Simulation summary

formula, space group, case, functional, d_min(Ga–N) at peak stress (neighbor pairs of the unstrained lattice) [Å], maximum Ga–N bond length at peak stress (bonds as defined in the unstrained crystal) [Å]
GaN, "F-43m, cubic", "in tension along [111], other stresses relaxed", r²SCAN, 1.96, 2.23